Calculated properties

r2SCAN predicts that Pd2CaAs [Pnma, No. 62] has a modulus of rigidity (G) of 32 GPa and a tensile modulus of 86 GPa.
r2SCAN gives a (10-1) slab of ZnBa2O3 [C2/c, No. 15] a VBM depth below vacuum of 3.61 eV.
PBEsol against the same mixture relaxed again predicts that Ca3AuN [Pm-3m] (compare: mixture) has an E(compound) − E(competing-phase mixture) in PBEsol of 32 meV per atom.
strained cells' stresses (r²SCAN+rVV10) predicts that Bi4GeTe7 [P-3m1] has a longitudinal elastic constant cl (input to AMSET) of 59 GPa.